First-principles data

HSEsol predicts that B6PBi3Sb2 [P3m1] (+2.4% uniaxial strain along [1-100], other dimensions held) has a calculated smallest direct gap of 0.216 eV.

r2SCAN gives Hg2PbSiP4 [No. 82] a shear modulus (Hill average) of 33.32 GPa, a Young's modulus (Hill average) of 85.90 GPa, an elastic constant C11 of 98.20 GPa, an elastic constant C12 of 51.69 GPa and an elastic constant C13 of 54.37 GPa.

HSE06 predicts that Ta2WSiC4 [No. 156] (+1.5% (0001) biaxial strain) has a density of states within about 0.2 eV of the Fermi level of 0.379 states/eV per atom.

PBEsol gives ordered Zn0.5Cd0.5Te0.5Se0.5 [No. 123] an energy of formation of -0.3 eV/atom.

HSE06+D3(BJ) gives C8H26Al2N4 [No. 2] (at 1.5 GPa) a calculated smallest direct gap of 5.173 eV.

MACE-MPA-0 (machine-learned potential) gives Sc2NiVO6 [R3] a shear modulus (Hill average) of 62.39 GPa, a Young's modulus (Hill average) of 167.5 GPa, an elastic constant C11 of 291.5 GPa, an elastic constant C12 of 164.1 GPa, an elastic constant C13 of 119.9 GPa and an elastic constant C33 of 228.1 GPa.

r2SCAN gives the barium lanthanum iridium oxide Ba2LaIrO6 [No. 12] (-1% (001) biaxial strain) a lattice constant a of 10.38 Å, a lattice constant b of 5.976 Å, a lattice constant c of 6.143 Å, a density of 7.441 g/cm³, a mean distance to the nearest neighbour of 2.178 Å and a shortest distance from O to its first shell of neighbours of 1.971 Å.

r2SCAN predicts that the silver chromium telluride AgCrTe2 [No. 8] (remark: not the ground state) has a volume of 26 Å³/atom.

PBEsol gives Sn4SiCGe4 [P1] (at 4 GPa) a volume of 23 Å³/atom.

PBEsol gives cubic Hf3N4 [I-43d] (+2.4% uniaxial strain along [111], other dimensions held) a mean electron mass of 0.38 m_e.

PBEsol predicts that LaYFe2CGe2 [No. 8] (-0.5% [100] uniaxial strain) has a density of states within about 0.2 eV of the Fermi level of 0.528 states/eV per atom, an energy relative to the unstrained cell of 0.310 meV/atom and a uniaxial stress, positive in tension of -1.087 GPa.

PET-MAD-S 1.6 (machine-learned potential) predicts that intermetallic Ca3In4Al2 [No. 12] has a lowest optical phonon at the zone centre (negative if imaginary) of 43.10 cm⁻¹.